Computed values

zinc-blende GaAs (space group F-43m), interstitial Au, charge +1 / DFT-PBEsol / gold–arsenic distance for the 3 closest arsenic neighbors: 2.55 Å / gold–gallium distance for the 3 closest gallium neighbors: 2.55 Å